Calculated properties

Within r²SCAN, InTaO4 (indium tantalate) (space group Cmmm) is found to have a frequency of the lowest Γ-point optical mode (negative values denote imaginary frequencies) of 26.42 1/cm. Within r²SCAN, low-pressure magnesium boron nitride is found to have a frequency of the lowest Γ-point optical mode (negative values denote imaginary frequencies) of 52.69 1/cm, a ⟨ε∞⟩ of 3.836 and a mean long-wavelength refractive index of 1.958. Cu4HfTe4 (space group I-42m) was studied in GGA-PBEsol, where its frequency of the lowest Γ-point optical mode (negative values denote imaginary frequencies) equals 60.67 1/cm. Within r²SCAN, ScYRb2S4 (space group P2/m) is found to have a frequency of the lowest Γ-point optical mode (negative values denote imaginary frequencies) of 65.29 1/cm, a ⟨ε∞⟩ of 4.751 and a mean long-wavelength refractive index of 2.180. Within MACE-MPA-0+D3(BJ) (machine-learned potential), HfCdN2 (space group I-42d) is found to have a frequency of the lowest Γ-point optical mode (negative values denote imaginary frequencies) of 85.86 1/cm. Within HSE, TaCoRh (space group C2/m) is found to have a frequency of the lowest Γ-point optical mode (negative values denote imaginary frequencies) of 114.3 1/cm. Mg2GeO4 (space group Imma) was studied in PET-OMat-S (machine-learned potential), where its frequency of the lowest Γ-point optical mode (negative values denote imaginary frequencies) equals 163.1 1/cm. C11b PdTi2 (uniaxially strained by -0.75% along [100]) was studied in r²SCAN, where its frequency of the lowest Γ-point optical mode (negative values denote imaginary frequencies) equals 151.9 1/cm. Within optB88-vdW, CsCN (space group Pmmn) is found to have a frequency of the lowest Γ-point optical mode (negative values denote imaginary frequencies) of 32.26 1/cm. Within GGA-PBEsol, La4N2Se3 (space group C2/c) is found to have a frequency of the lowest Γ-point optical mode (negative values denote imaginary frequencies) of 68.81 1/cm. Within HSE, NiAs-type scandium monotelluride (space group P6_3/mmc) (uniaxially strained by -2% along [1-100]) is found to have a frequency of the lowest Γ-point optical mode (negative values denote imaginary frequencies) of 122.2 1/cm. Y2CF2 (space group P-3m1) was studied in GGA-PBEsol, where its frequency of the lowest Γ-point optical mode (negative values denote imaginary frequencies) equals 139.7 1/cm, its average lattice thermal conductivity at 300 K equals 7.548 W/(m K), its phonon thermal conductivity κph in the plane normal to c at 300 K equals 8.991 W/(m K), its c-axis phonon thermal conductivity κph at T = 300 K equals 4.662 W/(m K) and its κl,avg (300 K, no isotope scattering) equals 7.550 W/(m K).